LAK predicts that BiIn₂LaSe₄ (space group P2/m) (remark: doubtful) has a m_e* of 0.22 m_0. LAK predicts that TiHfCa₃O₇ (space group I4mm) (at 12 GPa) has a m_e* of 0.70 m_0. TASK predicts that TiAg₂K₂Se₄ (space group C222) (remark: doubtful) has a m_e* of 2.08 m_0. optB88-vdW gives C₁₀H₅ClO₃ (space group P1̄) (at 6 GPa) a m_e* of 2.50 m_0. r²SCAN predicts that Cs3NaNb4O12 (space group Im-3m) has a m_e* of 0.42 m_0. rVV10 predicts that C₄H₁₂Si (space group Pnma) has a m_e* of 0.58 m_0. r²SCAN gives 8H-SiC (-2.4% biaxial strain in the (11-20) plane) a m_e* of 0.38 m_0. Experimentally, unstrained SiC (phase not stated) has an electron mass of 0.6 m_e. HSE06 predicts that Cd3Zn3S2Se4 (space group P3m1) has a m_e* of 0.14 m_0. LDA predicts that ordered PbZr₀.₅Hf₀.₅O₃ (space group P4mm) has a m_e* of 0.32 m_0. r²SCAN gives GaAlZn₄O₇ (space group P6₃/mmc) (+1.5% biaxial strain in the (0001) plane) a m_e* of 0.25 m_0. EV93 predicts that Ag₂SbInSe₄ (space group Ama2) has a m_e* of 0.35 m_0. GLLB-SC predicts that ordered BiTeI₀.₅Cl₀.₅ (space group P3m1) has a m_e* of 0.27 m_0. PBEsol gives Ca3STe2 (space group P-3m1) a m_e* of 0.36 m_0. rSCAN gives zinc-blende SiGe (space group F-43m) (-1% uniaxial strain along [001]) a m_e* of 0.27 m_0. PBEsol predicts that chalcopyrite GaCuTe₂ (+3% uniaxial strain along [100]) (remark: doubtful: the gap is so narrow that the bands may be inverted) has a m_e* of 0.03 m_0. rVV10 predicts that C₅BCl₂MnO₅ (space group Fdd2) has a m_e* of 2.24 m_0. rSCAN predicts that Hg2Be4Se3Te3 (space group P3m1) (remark: doubtful: the gap is so narrow that the bands may be inverted) has a m_e* of 0.13 m_0. BLYP+D3 predicts that AgLuS₂ (space group I4₁md) (at 1.5 GPa) (remark: doubtful) has a m_e* of 0.27 m_0. HSE06 predicts that C5FeS5 (space group C2/c) (at 6 GPa) has a m_e* of 3.32 m_0. r2SCAN+D3(BJ) predicts that SbI₃Cl₈ (space group P1̄) has a m_e* of 2.06 m_0. HSE06 gives Sr₄Sb₂O (space group I4mm) a m_e* of 0.24 m_0. mBJ predicts that ZnGaInO₄ (space group R3m) (+1.5% shear strain between [11-20] and [1-100]) has a m_e* of 0.33 m_0. When unstrained ZnGaInO4 (amorphous) is measured, the electron mass is 0.34 m_e. HSE06 gives TiCu₂BaS₄ (space group I222) (at 3 GPa) a m_e* of 0.85 m_0. PBEsol+D3 gives Rb₃SbO₄ (space group Imm2) a m_e* of 0.44 m_0.